When TlCuScBr6 (C2) is calculated with r2SCAN+U+rVV10, the mean Bader charge (Tl) is 0.73 e, the mean Bader charge (Cu) is 0.83 e, the mean Bader charge (Sc) is 1.92 e and the mean Bader charge (Br) is -0.58 e.
When ScAuZnAl (F$\bar{4}$3m) is calculated with r²SCAN, the elastic constant (C11) is 138 GPa, the elastic constant (C12) is 102 GPa and the elastic constant (C44) is 60.5 GPa.